Computed values

At the PBEsol level, V_AlV_Hf in Al3Hf (space group I4/mmm, #139) (D022 structure) (remark: not checked against measurements) shows a binding energy (positive if they attract) (Al vacancy and Hf vacancy) of 0.35 eV. According to HSE06, Ti on Mo's site beside a vacancy of Se in free-standing monolayer 2H-MoSe2 (remark: not checked against measurements) has a binding energy (positive if they attract) (between neutral defects) of 0.39 eV. According to rev-vdW-DF2, Ru on W's site beside a vacancy of Se in free-standing monolayer 2H-WSe2 (remark: not checked against measurements) has a binding energy (positive if they attract) (between neutral defects) of 1.20 eV. At the r2SCAN level, V_NiV_Al in nickel monoaluminide (NiAl) (space group Pm-3m, #221) (remark: not checked against measurements; its lowest form is 2 × Ni vacancy plus Ni on Al's site) shows a binding energy (positive if they attract) (2 × Ni vacancy and Ni on Al's site) of 0.17 eV. According to rev-vdW-DF2, Zr on W's site beside a vacancy of S in free-standing monolayer 2H-WS2 (remark: not checked against measurements) has a binding energy (positive if they attract) (between neutral defects) of 0.15 eV. At the RPBE level, complex of one Si atom on an Ti site and one Ti vacancy in pentatitanium trisilicide (Ti5Si3) (space group P63/mcm, #193) (remark: not checked against measurements; uses lower magnetic states in which it wasn't relaxed) shows a binding energy (positive if they attract) (Ti vacancy and Si on Ti's site) of 0.11 eV. According to r2SCAN, complex of one Si atom on an Hf site and one Hf vacancy in hafnium disilicide (HfSi2) (space group Cmcm, #63) (remark: not checked against measurements) has a binding energy (positive if they attract) (Hf vacancy and Si on Hf's site) of 0.02 eV. According to rev-vdW-DF2, P on S's site beside a vacancy of S across the layer in free-standing monolayer 2H-MoS2 (remark: not checked against measurements) has a binding energy (positive if they attract) (between neutral defects) of 0.14 eV. According to RPBE, Zr-Al divacancy in ZrAl (space group Cmcm) (remark: not checked against measurements) has a binding energy (positive if they attract) (Al vacancy and Zr vacancy) of 0.69 eV. According to RPBE, complex of one Ni atom on an Si site and one Si vacancy in trinickel silicide (Ni3Si) (space group Pm-3m, #221) (remark: not checked against measurements; uses lower magnetic states in which it wasn't relaxed) has a binding energy (positive if they attract) (Si vacancy and Ni on Si's site) of 0.06 eV. At the HSE06 level, a vacancy of Te beside a vacancy of Te across the layer in free-standing monolayer 2H-MoTe2 (remark: not checked against measurements) shows a binding energy (positive if they attract) (between neutral defects) of 0.88 eV. According to RPBE, Hf-Al divacancy in HfAl (space group Cmcm) (remark: not checked against measurements) has a binding energy (positive if they attract) (Al vacancy and Hf vacancy) of 0.57 eV. According to r2SCAN+rVV10, Au on Pt's site beside a vacancy of Se in free-standing monolayer 1T-PtSe2 (remark: depends on the cell's size; not checked against measurements) has a binding energy (positive if they attract) (between neutral defects) of 0.87 eV. According to PBEsol, Si on Sc's site paired with one Sc vacancy in ScSi (space group Cmcm) (remark: not checked against measurements; its lowest form is 2 × Sc vacancy plus Si interstitial) has a binding energy (positive if they attract) (2 × Sc vacancy and Si interstitial) of 2.76 eV. At the RPBE level, Pd-Si divacancy in PdSi (space group Pnma) (remark: not checked against measurements) shows a binding energy (positive if they attract) (Si vacancy and Pd vacancy) of 0.12 eV. At the RPBE level, V_TaV_Si in tantalum disilicide (TaSi2) (space group P6222, #180) (remark: not checked against measurements) shows a binding energy (positive if they attract) (Si vacancy and Ta vacancy) of 0.02 eV.